Calculated properties

CaNb$_{4}$O$_{8}$ (Cm) / r2SCAN+rVV10 / net magnetic moment μ 0.00 μB/atom
BaZn(BO3)F (P-6) / DFT-r2SCAN / ΔH$_{f}$ -2.81 eV/atom
Ag$_{16}$Hg$_{7}$RhGe$_{8}$S$_{32}$ (P1) / DFT-r2SCAN / maximum local moment m$_{max}$ 1.56 μ_B / volume magnetization μ$_{0M}$ 0.00 T / E(lowest non-FM order) − E(FM) -2 meV per magnetic atom
half-Heusler FeTiTe, Co$_{Fe}$ / the study of a defect (r2SCAN, against HSE06's band edges) / defect formation energy (DFE) with E$_{F}$ at the center of the band gap, under defect-favoring growth conditions 0.04 eV
α-ThSi2-type LaSi$_{2}$ (I4$_{1}$/amd) / DFT-PBEsol / ΔH$_{f}$ -0.73 eV/atom; vs expt.: formation enthalpy = -183 kJ/mol (298 K)
Mn$_{2}$Mo$_{3}$O$_{8}$ (P6$_{3}$mc) / DFT-HSE06 / ΔH$_{f}$ -1.99 eV/atom
Eu2Co2I (P63/mmc) / DFT-r2SCAN / mass density 7.15 g/cc / formation energy with respect to competing phases -17 meV/atom / cohesive energy E$_{c}$ 3.60 eV/atom / DOS at the Fermi level 0.63 per eV per atom
NaGeSbO5 (C2/c) / r2SCAN+rVV10 / mass density 5.06 g/cc / formation energy with respect to competing phases -8 meV/atom / cohesive energy E$_{c}$ 4.65 eV/atom
In2Te2Se (R-3m) / r2SCAN+rVV10 / layer exfoliation energy 18.8 meV Å⁻² / depth of the highest occupied state below the vacuum level in an isolated layer 5.562 eV / total magnetic moment per area of an isolated single layer 0 μB per nm² / calculated band gap increase from bulk to freestanding monolayer 0.00 eV / vacuum-level shift from one side of a freestanding layer to the other 0.00 eV
Gd3CuO6 (P-1), (2-11) surface / r2SCAN+U / γ$_{surf}$ 0.90 J/m²
SbAsSe$_{3}$ (P2$_{1}$/c) / HSE06+D3 / calculated E$_{g}$ (direct) 1.60 eV / calculated E$_{gap}$ with SO coupling 1.31 eV / mass density 5.76 g/cc / formation energy with respect to competing phases 23 meV/atom
TiNb12Sn3 (Pmmm), (001) surface / RPA, on RPBE's structures / ΔE$_{ads}$ of CO at the RPA level -2.75 eV